First-principles data

a collision-limit estimate on r2SCAN-D4//PBE0-D3(BJ) predicts that the gas-phase reaction Hf(NiPr2)(OMe)3 → Hf(OMe)3 + NiPr2 (remark: not checked against measurements) has an upper limit of log10 k∞ (k∞ in s⁻¹) at 200 °C of -16.5, an upper limit of log10 k∞ (k∞ in s⁻¹) at 300 °C of -9.8 and an upper limit of log10 k∞ (k∞ in s⁻¹) at 400 °C of -5.0.